Calculated properties

At the PBE+SOC level, ZnMgTe2 (P-4m2) (in the CdZnTe2 lattice) shows a calculated band gap of 1.35 eV.